First-principles data

r2SCAN run on Gd2CoAl4Sn2 (I4/mmm) finished: maximum local moment m_max = 7.14 μB, net magnetization = 0.00 T, spin polarization ratio at the Fermi energy (absolute value) = 0.00 %, energy advantage of parallel spin alignment over the best alternative arrangement = -20 meV per magnetic atom
r2SCAN run on Co3Fe2Mn (P4/mmm) finished: maximum local moment m_max = 3.34 μB, net magnetization = 2.37 T, spin polarization ratio at the Fermi energy (absolute value) = 80 %, energy advantage of parallel spin alignment over the best alternative arrangement = 183 meV per magnetic atom
HSE06 run on NaSbF6 (Fm-3m) finished: computed direct gap Eg^dir = 7.71 eV
r2SCAN+U, by a search for non-collinear orders run on NiCu2SiO5 (C2/m) finished: net magnetic moment (non-collinear calculation) = 0.00 μB per formula unit
r2SCAN+DMFT at 600 K with a fixed double counting run on CoMnB (Fmmm) finished: share of the density of states projected onto magnetic ions at the poorer gap edge in dynamical mean-field theory (0 if there is no gap or a wide band sets it) = 0.00 %
r2SCAN run on Bi5Al2O12 (C2/m) (remark: the magnetic order is undecided) finished: maximum local moment m_max = 0.10 μB, net magnetization = 0.05 T, spin polarization ratio at the Fermi energy (absolute value) = 72 %, energy advantage of parallel spin alignment over the best alternative arrangement = 2 meV per magnetic atom
HSE06+D3 run on PON9 (P21/c) finished: computed direct gap Eg^dir = 5.61 eV, D_calc = 1.83 g/cm³, formation energy with respect to competing phases = 684 meV/atom
r2SCAN run on ZnAl2Se2S2 (Imma) finished: ΔHf = -1.06 eV/atom